Q: What does rev-vdW-DF2//r2SCAN+rVV10 give for MoOCl4 adsorbed on a full inhibitor layer of aniline (bound by aniline → C6H6N* + ½ H2; 4.5 per nm²) on TiN (100), bare (in-plane cell area 1.78 nm²) (remark: not checked against measurements; its electronic state is in doubt; the adsorbed precursor is ionized, so this holds only at about one per cell)?
A: The molecular ΔE$_{ads}$ (negative for binding) is -1.13 eV.

Task: estimate the r2SCAN+rVV10 result for an adatom of N on free-standing monolayer phosphorene.
Answer: thermodynamically stable charge state with the Fermi level at mid-gap 0.00 e

Q: What does ωB97M-V/SMD//B3LYP-D4 give for the H$_3$O⁺-assisted cleavage of the Si–N bond of SiF$_3$-N(SiH$_3$)$_2$ (a Si3N4 model cluster) by H$_3$PO$_4$ in water (reactants plus 3 explicit H2O, preformed etchant complex conc. 1 M, associative mechanism) (remark: this method missed its lab check)?
A: The ΔG of the reactant complex vs. separated reactants (25 °C) is 27.2 kJ/mol, the Gibbs energy of activation Δ‡G for TS1 measured from the isolated reactants (formation of the Si-O bond, 25 °C) is 31.0 kJ/mol, the G$_{rel}$ of the 1st intermediate (adduct, T = 25 °C, referenced to separated reactants) is 18.9 kJ/mol, the ΔG(separated reactants → TS2) at 25 °C (H transfer) is 35.4 kJ/mol, the second-intermediate free energy referenced to the free reactants (adduct, 25 °C) is 15.5 kJ/mol and the ΔG(separated reactants → Si-N cleavage TS3) at 25 °C is 29.7 kJ/mol.

Task: estimate the HSE06-D3(BJ)//r2SCAN+rVV10 with a ωB97M-V cluster correction result for the etch step (*O)3SiF + H2O(g) → (*O)2SiF(OH) + *OH (H2O breaking the Si-O back bond) on α-cristobalite SiO$_2$(101) surface with a coverage of 4.9 F/nm² (A$_{cell}$ = 1.63 nm²) (remark: not checked against measurements).
Answer: ΔE$_{ads}$ prior to reaction (< 0 when bound) -0.28 eV and energy of the product state with respect to the non-interacting reactants 0.39 eV

Q: What does HISS give for a vacancy of La in hexagonal La2O3 in P-3m1 (net spin 1 μB at charge 0 and 0 μB at charge -1, in a metastable form at charge -1) (remark: the same atoms are lower as another defect; the host also self-traps holes; such values missed their lab check)?
A: The vertical emission energy for radiative capture of a hole by the defect in charge state -1 is 0.08 eV and the vertical excitation energy from the VBM to the defect level, initial charge state 0 is 3.24 eV.

Q: What does r2SCAN with semicore states give for an O atom (bonded to 2 In and 2 Zn at 2.01 to 2.25 Å) in low-density non-crystalline InGaZnO$_4$ (mass density 5.24 g/cm³) (no defects, quench #1) (remark: such values missed their lab check; a learned potential made the glass)?
A: The nuclear quadrupole coupling constant C_Q of ¹⁷O is -3.21 MHz.

Task: estimate the r2SCAN-D4//ωB97X-D3(BJ) result for the gas-phase ion-pair formation e⁻ + BCl2(OEt) → BCl(OEt)⁺ + Cl⁻ + e⁻ (remark: not checked against measurements).
Answer: 0 K thermochemical threshold energy 8.00 eV

Q: What does r2SCAN+rVV10 on rescaled r2SCAN geometries give for a neutral W vacancy in WC in P-6m2 (removed W referred to the pure element) (remark: not checked against measurements)?
A: The E$_{form}$ is 6.6 eV.

Q: What does r2SCAN+rVV10 give for the band of the O-H stretch of hydrogen-bonded OH2 bonded to Al (the 5th highest in wavenumber of 6 such; one mode per cell) on AlN(0001) covered by 3/4 ML OH + 1/4 ML H$_2$O at Al atop sites (1.0 nm² per periodic cell) (remark: the slab has an unscreened polarization field; noisy force constants)?
A: The harmonic normal-mode frequency is 2664 cm-1 and the harmonic band position after H → D exchange is 1952 cm-1.

Task: estimate the ωB97X-D3(BJ) result for the reactant complex of the gas-phase reaction HfCpCl3 + Si(OH)(OSiH3)3 → Hf(OSi(OSiH3)3)CpCl2 + HCl (singlet; second reactant: a molecular model of a lone silanol; surface modeled: silica).
Answer: H-Cl internuclear distance for the bond formed in going from reactants to products 2.33 Å and H–Cl Mayer BO (bond made in the reaction) 0.07

Q: What does r2SCAN+rVV10 give for the reaction C6H17N2Si* + NH3 → SiMe2(NMe2)2 + NH2* at a full inhibitor layer of bis(dimethylamino)dimethylsilane (bound by SiMe2(NMe2)2 → SiC6H17N2* + ½ H2; 1.9 per nm²) on bare Ru(0001) slab (in-plane cell area 1.57 nm²) (remark: this method missed its lab check on layers' densities and losses; the reference surface relaxed to a lower form)?
A: The energy barrier with respect to the adsorbed state is 1.17 eV, the E$_{TS}$ − E(separated reactants) is 0.61 eV, the adsorbed-product state energy with respect to the isolated reactants is -0.37 eV, the ΔE, separated reactants → separated products is 0.84 eV and the desorption energy E$_{des}$ of the gas-phase product is 1.21 eV.

Q: What does harmonic transition-state theory on RPBE//rev-vdW-DF2 give for the reaction HI* → H* + I* on Al-terminated θ-CuAl2(001) precovered with 10.9 F per nm² (slab cell with a surface area of 1.46 nm²) (remark: the surface itself rearranges; the layer has a lower arrangement that the search missed; counts from the reactant's rearranged layer; the top may be too high, as its layer is in a higher form than the reactant's; the search may have missed a lower arrangement of the layer; may include a further rebuilding of the surface; only an estimate, as no saddle converged)?
A: The lg(k$_{rev}$/s⁻¹) at 300 °C, site-normalised, unit coverages is -5.0.

Task: estimate the scalar-relativistic LDA result for a two-atom system of uncharged Li and Be in free space (lowest state found, E(AB) − E(A) − E(B)) (remark: not checked against measurements).
Answer: interaction energy at a separation of 0.25 Å 259.7 eV, interaction energy at a separation of 0.3 Å 184.1 eV, interaction energy at a separation of 0.35 Å 133.1 eV, interaction energy at a separation of 0.4 Å 97.71 eV, interaction energy at a separation of 0.45 Å 72.76 eV and interaction energy at a separation of 0.5 Å 54.96 eV

Q: What does PBEsol + Boltzmann transport with a constant mean free path give for Zr$_5$Sn$_3$C in P6$_3$/mcm (crystal structure from r2SCAN) (remark: the same calculation in r2SCAN missed its lab check; so anisotropic that a polycrystal's value can lie far from the mean)?
A: The 1/(e·abs(mean R$_H$)) at 295 K is 1.55 ×10²² cm⁻³ and the Hall mobility per nm of mean free path at 295 K is 1.97 cm2/V·s.

Q: What does optB88-vdW//rev-vdW-DF2 give for splitting of chemisorbed SiI$_2$N(CH$_3$)$_2$ into adsorbed SiIN(CH$_3$)$_2$ and an iodine adatom on Si-terminated Mo$_3$Si(110) (remark: the same calculation in rev-vdW-DF2 missed its lab check; the saddle has no imaginary mode on a rigid slab)?
A: The reaction barrier measured from the adsorbed reactant is 0.14 eV.

Q: What does RPBE//r2SCAN+rVV10 give for the reaction Sc(OCH3)* + F* + Si(CH3)3(OCH3)(g) → Sc(OCH3)2* + SiF(CH3)3(g) at a top Sc atom (originally bonded to 5 F) on ScF$_3$(100) at its fivefold site (1.62 nm² slab cell) (remark: not checked against measurements)?
A: The ΔE$_{rxn}$ for the ligand-uptake step is 0.31 eV.

Q: What does PBEsol on HSE06 geometries give for Hf-site Al (AlHf) in polar orthorhombic HfO$_2$ in Pca2$_1$ (charge +1, spin 1, about C1 symmetry, nucleus: Al with 6 O at 1.92 to 2.02 Å, part of the defect, 1.96 Å from the atom with the most spin) (remark: a lower, rearranged state exists; the electron may be partly the host's own)?
A: The ²⁷Al quadrupolar coupling constant is 5.78 MHz and the Voronoi spin population of the atom is -0.011 electrons.

Q: What does harmonic transition-state theory on optB88-vdW//rev-vdW-DF2 give for the reaction NH3* + Cl* → NH2* + HCl* on Mo(110) precovered with 8.9 Cl per nm² (1.12 nm² cell) (remark: the same calculation in rev-vdW-DF2 missed its lab check on clean surfaces' barriers; the layer rearranges into a higher form than its reference, and a lower one may exist; the barrier may be too high, as the path starts above the reactants' lowest state)?
A: The log10 of the forward rate constant in site⁻¹ s⁻¹ at 200 °C and unit coverages is 2.7, the log10 of the forward rate constant in site⁻¹ s⁻¹ at 300 °C and unit coverages is 4.6 and the log10 of the forward rate constant in site⁻¹ s⁻¹ at 400 °C and unit coverages is 5.9.

Task: estimate the PBE0-D3(BJ)/SMD//B3LYP-D4 with no outer waters result for the aqueous conversion of [Zn(C2H8N2)2(H2O)2]²⁺ (octahedral, singlet, ligand bound by 4 amine N) to [Zn(C2H8N2)2]²⁺ (tetrahedral, singlet, ligand bound by 4 amine N) (balanced by liquid water; ligand, in any protonation state: ethylenediamine) (remark: not checked against measurements).
Answer: standard Gibbs energy difference (products − reactants) at 25 °C -14.8 kJ/mol

Q: What does ωB97M-V//ωB97X-D3(BJ) give for the gas-phase dissociation AsCl2(NHMe)⁻ → AsCl2 + NHMe⁻ (remark: not checked against measurements)?
A: The energy change on dissociation at 0 K is 3.80 eV.

Q: What does optB88-vdW//rev-vdW-DF2 give for the reaction cyclo[CH2CH2CH2CHCHCH]* → chd* + H* on Si-terminated Mo5Si3(110) (chd: 1,3-cyclohexadiene) (remark: not checked against measurements)?
A: The reaction energy relative to isolated adsorbed species, without coadsorbate interactions is -0.30 eV.

Q: What does ωB97X-D3(BJ) give for gaseous C2HF⁻ (doublet, anion of: fluoroacetylene) (remark: the ion is at best metastable)?
A: The zero point energy (ZPE) is 0.469 eV.

Task: estimate the ωB97M-V/SMD//B3LYP-D4 result for the aqueous cleavage of the Si-Cl bond of SiCl3-Cl by HF2⁻ (3 further explicit waters, etchant at 1 mol/L, associative path) (remark: this method missed its lab check).
Answer: ΔG‡ at 25 °C (maximum rise in G from the reactants or any prior minimum) 41.6 kJ/mol, decadic logarithm of the Eyring–Polanyi rate per bond in s⁻¹ at 25 °C with etchant at 1 mol dm⁻³ 5.5 and log10 k$_{Eyring}$ (second order, per bond, k in L mol⁻¹ s⁻¹, dilute limit, 25 °C) 5.5

Task: estimate the PBE0-D3(BJ)//ωB97X-D3(BJ) result for the NH$_2$⁺ + Mo(NH$_2$) + 2e⁻ fragmentation channel of gas-phase Mo(NH$_2$)$_2$ under electron impact (remark: not checked against measurements; a structure keeps a stray imaginary mode).
Answer: 0 K thermochemical threshold energy 14.63 eV